Calculated properties

Q: What does GGA-PBEsol give for a (010) slab of Y₂IrNi [Amm2] (7.7 Å thin film)?
A: The mean density of states in a window of roughly ±0.2 eV centred on E_F is 0.743 states/eV per atom.